monoclinic Cd<sub>2</sub>SbBr<sub>2</sub> in P2<sub>1</sub>/c by r²SCAN+D4 → incompressibility 27 GPa
monoclinic Zn<sub>2</sub>Sb(BO<sub>3</sub>)<sub>3</sub> in C2/c by r²SCAN+rVV10 → net spin moment 0.00 μB/atom
Ba2ZnMoO6 in Fm-3m by r²SCAN → shear elastic modulus 63 GPa, tensile modulus 165 GPa
(001) tetragonal KRh<sub>4</sub>Zn<sub>2</sub>As<sub>2</sub> surface in P4/mmm by r²SCAN → E<sub>surf</sub> 0.39 J/m^2
orthorhombic SrTi<sub>2</sub>O<sub>5</sub> in Cmcm by HSE → net spin moment 0.00 μB/atom
monoclinic CoNiPt in P2/m by r²SCAN → average volume per atom 12.4 Å^3/atom
WMo2Te6 in Cmcm, neutral Mo vacancy by r²SCAN+rVV10 → vacancy-induced change in total magnetic moment 2 Bohr magnetons
Pt2SnTe3 in C2/m by r²SCAN → shear elastic modulus 23 GPa, tensile modulus 59 GPa
orthorhombic CaScGaO<sub>4</sub> in Pnma by HSE → formation energy per atom -2.90 eV per atom
(113) tetragonal Pd<sub>6</sub>GaSb surface in P4/mmm by r²SCAN → E<sub>surf</sub> 1.35 J/m^2
rhombohedral LaCu<sub>3</sub>S<sub>3</sub> in R-3c by HSE06+D3 → net spin moment 0.00 μB/atom
tetragonal GeS<sub>2</sub> in P4<sub>2</sub>/nmc by HSE → theoretical E<sub>gap</sub> 2.27 eV [lab value: GeS2 (amorphous): optical gap = 3.2 eV (298 K, approximate)]
monoclinic SrIr<sub>2</sub>BeB in C2/c by r²SCAN → shear elastic modulus 51 GPa, tensile modulus 136 GPa
(201) monoclinic K<sub>2</sub>NH<sub>2</sub> surface in C2 by r²SCAN+rVV10 → E<sub>surf</sub> 0.24 J/m^2
rhombohedral V<sub>11</sub>S<sub>21</sub> in R-3 by r²SCAN → average volume per atom 18.5 Å^3/atom
orthorhombic SnWO<sub>4</sub> in Pnna by HSE → net spin moment 0.00 μB/atom
hexagonal Al<sub>12</sub>O<sub>17</sub> in P6<sub>3</sub>/mmc by r²SCAN → ρ<sub>calc</sub> 3.20 g/cm³, energy above the lowest-energy combination of other phases 127 meV per atom, cohesive energy per atom 6.26 eV per atom
Y7Cr8O24 in Cm, ion: Cu, by: interstitial, directions: 1 by r²SCAN (on a learned potential's structures, which DFT didn't relax again where its forces were small, with any size correction from that potential's own relaxations) (remark: here with no correction for the supercell's size) → lowest energy barrier for long-range migration of interstitial Cu 6.40 eV
rhombohedral CaCu<sub>3</sub> in R-3m by r²SCAN → shear elastic modulus 33 GPa, tensile modulus 88 GPa
Sc2RuPt in Fm-3m, (211) surface by r²SCAN → E<sub>surf</sub> 2.09 J/m^2
hexagonal Sc<sub>2</sub>ZrTlP<sub>2</sub>S<sub>2</sub> in P6<sub>3</sub>/mmc by r²SCAN → net spin moment 0.00 μB/atom
orthorhombic Tl<sub>2</sub>TiO<sub>3</sub> in Cmcm by r²SCANh → average volume per atom 16.9 Å^3/atom
(CH4)3(S6) in R3 by r²SCAN+rVV10 → average volume per atom 13.4 Å^3/atom
rhombohedral CrSb<sub>2</sub>O<sub>6</sub>(SO<sub>4</sub>)<sub>2</sub> in R-3 by r²SCAN → incompressibility 30 GPa
trigonal Rb<sub>4</sub>InHf<sub>3</sub>SbO<sub>12</sub> in P3m1 by GGA-PBEsol → hydrogenic donor binding energy 43.8 meV, donor Bohr radius 10.9 Å, effective static dielectric constant seen by a point charge 14.6
cubic NbRuAs in F-43m by HSEsol → net spin moment 0.00 μB/atom
LaTiSbO6 in P312 by HSE → theoretical E<sub>gap</sub> 4.76 eV
tetragonal CaO<sub>2</sub> in I4/mmm by r²SCAN → formation energy per atom -2.08 eV per atom [lab value: formation enthalpy = -652.7 kJ/mol (C11, 298.15 K)]
cubic Sr<sub>2</sub>As<sub>7</sub>I in P2<sub>1</sub>3, interstitial H atom by the study of a defect (r²SCAN, against HSE06's band edges) → defect formation energy for a midgap Fermi level, minimized over the allowed atomic chemical potentials 1.57 eV, E<sub>f</sub>(H_i⁺, E<sub>F</sub> = E<sub>VBM</sub>) 0.48 eV
trigonal KZr<sub>2</sub>SbTe<sub>2</sub> in P-3m1 by r²SCAN+rVV10 → average volume per atom 29.0 Å^3/atom
rhombohedral Zn<sub>3</sub>W<sub>3</sub>O<sub>8</sub> in R3m by HSE → theoretical E<sub>gap</sub> 1.76 eV
K2SnO3 in Pnma by the study of doping limits (r²SCAN, against HSE06's band edges) → p-type Fermi-level pinning energy above the valence-band maximum 0.49 eV, n-type doping limit below the conduction band minimum -0.45 eV